{"compound": "hcp Cu", "system": "(0001) surface plane, 10.3 Å film", "method": "CHGNet 0.3.0 (machine-learned potential)", "surface energy [J/m²]": 0.84, "experiment": "Cu (phase not stated): mean surface energy = 1.72 J/m² (at the melting point)"}
{"compound": "NbGe2", "space_group": "P6222", "system": "(0001) surface, 11.4 Å film", "method": "r2SCAN meta-GGA", "remark": "doubtful: it includes the strain energy of another functional's geometry", "surface energy [J/m²]": 1.91}
{"compound": "SrYCoO4", "space_group": "#107", "system": "(100) surface plane, 7.4 Å film", "method": "GGA-PBEsol", "surface energy [J/m²]": 1.17}
{"compound": "TiO2-B", "system": "(100) surface plane, 17.3 Å film", "method": "Buckingham (force field)", "surface energy [J/m²]": 1.21, "experiment": "TiO2 (rutile, P42/mnm): mean surface energy = 2.2 J/m² (surface enthalpy)"}
{"compound": "Ti3CN2", "space_group": "#164", "system": "(10-10) surface plane, 10.4 Å film", "method": "PET-OMat-S (machine-learned potential)", "surface energy [J/m²]": 3.00}
{"compound": "Nb2WRuN3", "space_group": "#44", "system": "(100) surface plane, 10.5 Å film", "method": "GGA-PBEsol", "surface energy [J/m²]": 1.61}
{"compound": "CdZnSeTe", "space_group": "#156", "system": "(11-20) surface plane, 4.3 Å film", "method": "MACE-MPA-0 (machine-learned potential)", "surface energy [J/m²]": 0.18}
{"compound": "Ti2PtNiGe2", "space_group": "#160", "system": "(11-20) surface plane, 8.1 Å film", "method": "GGA-PBEsol", "surface energy [J/m²]": 2.23}
{"compound": "Mo2As2O", "space_group": "#166", "system": "(0001) surface plane, 6.3 Å film", "method": "GGA-PBEsol", "surface energy [J/m²]": 0.89}
{"compound": "Au", "space_group": "#225", "system": "(110) surface plane, 17.2 Å film", "method": "GGA-PBE", "remark": "doubtful: it includes the strain energy of another functional's geometry", "surface energy [J/m²]": 0.82, "experiment": "Au (Fm-3m): mean surface energy = 1.39 J/m² (at the melting point)"}
{"compound": "Ge2SeTe", "space_group": "#8", "system": "(010) surface plane, 10.1 Å film", "method": "PET-OMat-S (machine-learned potential)", "surface energy [J/m²]": 0.33}
{"compound": "CsCNO", "space_group": "#62", "system": "(100) surface plane, 3.9 Å film", "method": "GGA-PBEsol", "surface energy [J/m²]": 0.10}
{"compound": "corundum-type In2O3", "system": "(10-11) surface plane, 4.6 Å film", "method": "PET-OMAD-S+D3(BJ) (machine-learned potential)", "surface energy [J/m²]": 1.50}
{"compound": "TaWO4", "space_group": "Cmmm", "system": "(010) surface, 3.5 Å film", "method": "GGA-PBEsol", "surface energy [J/m²]": 1.53}
{"compound": "Li3Ga2", "space_group": "#166", "system": "(0001) surface plane, 4.6 Å film", "method": "PET-OMAD-S (machine-learned potential)", "surface energy [J/m²]": 0.69}
{"compound": "rock-salt MgS", "space_group": "Fm-3m", "system": "(001) surface, 7.8 Å film", "method": "GGA-PBE", "remark": "doubtful: it includes the strain energy of another functional's geometry", "surface energy [J/m²]": 0.39}